First-principles data

MnNiPdSe₆ (space group P312, #149) by r2SCAN+rVV10 (remark: not the ground state) -> density of states within about 0.2 eV of the Fermi level 0.322 states/eV per atom, spin polarisation near the Fermi level 22.53 %, largest spin moment on one atom 3.288 μB
V₄WC₄ (space group I4/m, #87) by PET-OMAD-S (machine-learned potential) -> elastic constant C44 102.3 GPa, Poisson's ratio (Hill average) 0.285, longitudinal speed of sound in a polycrystal 7.279 km/s, transverse speed of sound in a polycrystal 3.991 km/s, elastic Debye temperature 618.5 K
Ge₃Sn₂S₅Se₅ (space group P3m1, #156) by r2SCAN+D3(BJ) (remark: without LO-TO splitting) -> highest zone-center phonon 370 cm⁻¹
Cu₄SiGeTe₆ (space group Cm, #8) by SCAN -> density of states within about 0.4 eV of the Fermi level 0.203 states/eV per atom
In₂GaAlAs₄ (space group R3m, #160) by PBE0+SOC -> volume 25.6 Å³ per atom
In₆AlP₅As₂ (space group R3m, #160) by BEEF-vdW (remark: doubtful: it includes the strain energy of another functional's geometry) -> formation energy -0.25 eV per atom
Zr₃TaC₂N₂ (space group R3̄m, #166), -1.5% (0001) biaxial strain by DFT (PBEsol) -> lowest optical phonon at the zone centre (negative if imaginary) 118.0 cm⁻¹
AuSn2 (space group C2/c) by hybrid DFT (HSE06) -> calculated band gap 0.00 eV; vs experiment: AuSn2 (Pbca): band gap 0 eV (a metal, no gap)
TiV₂C₂ (space group Immm, #71) by GAM -> density of states within about 0.2 eV of the Fermi level 0.425 states/eV per atom, Drude plasma energy (mean over directions) 3.617 eV, resistivity times mean free path, ρλ (mean over directions) 14.48 10⁻¹⁶ Ω m²
SnPbGeTe₃ (space group Cc, #9) by DFT (PBEsol) -> electron effective mass 0.16 electron masses
Sr₂TiAlO₆ (space group Fm3̄m, #225) by MACE-MPA-0 (machine-learned potential) -> volume 11.8 Å³ per atom
NaAgBr₂ (space group R3̄m, #166) by DFT (r2SCAN) -> static dielectric constant 8.8
Sc6PtAl2 (space group P-62m), on the lattice of Hf6PtAl2 by DFT (r2SCAN) (remark: without LO-TO splitting) -> highest zone-center phonon 296 cm⁻¹
ordered W₀.₅Mo₀.₅S₂ (space group P6̄m2, #187) by HSE06+D3(BJ) -> calculated smallest direct gap 1.923 eV; vs experiment: W0.5Mo0.5S2 (alloy, P63/mmc): smallest direct gap 1.86 eV (300 K, A exciton transition energy, exciton binding not added)
Ca₄PSbBr₂ (space group P2/m, #10) by DFT (r2SCAN) (remark: without LO-TO splitting) -> highest zone-center phonon 259 cm⁻¹
MnBi₂ (space group Pnnm, #58), lattice parameters set to MnSb₂ values by PET-OMat-S (machine-learned potential) -> lowest optical phonon at the zone centre (negative if imaginary) 43.21 cm⁻¹